DFT results

Q: What does DD-PBE0 on HSE06 geometries give for the Fe<sub>i</sub>–Au<sub>Si</sub> center in diamond cubic silicon (space group Fd-3m) (charge +1, spin 1, about Cs symmetry, nucleus: Si with 4 Si at 2.34 to 2.36 Å, 5.93 Å from the atom with the most spin) (remark: may be spin-contaminated; the isotropic part lacks core polarization)?
A: The ²⁹Si Fermi contact term is 5.71 MHz and the anisotropic ²⁹Si hyperfine constant b (A∥ = a + 2b) is 1.88 MHz.

Task: estimate the r2SCAN on HSE06 geometries result for the Va<sub>Si</sub>–S<sub>C</sub> center in 4H-silicon carbide (4H polytype, charge 0, spin 1, on the hexagonal site of C and the hexagonal site of Si, about Cs symmetry, nucleus: Si with 4 C at 1.83 to 1.91 Å, 1.83 Å from the atom with the most spin, mean of 2 alike, the higher in isotropic coupling's size of 2 such) (remark: the isotropic part lacks core polarization).
Answer: ²⁹Si Fermi contact term 13.0 MHz and anisotropic ²⁹Si hyperfine constant b (A∥ = a + 2b) -0.45 MHz